{"compound": "ordered Sn1.5Ge1.5N4", "space_group": "R3", "method": "PBEsol", "a [Å]": 10.06, "unit-cell edge length c [Å]": 6.248, "crystallographic density Dx [g/cm3]": 6.245, "mean nearest-neighbor separation [Å]": 1.894, "minimum distance from Sn to its nearest neighbors [Å]": 1.986, "longest Sn bond length in the first coordination shell [Å]": 2.047}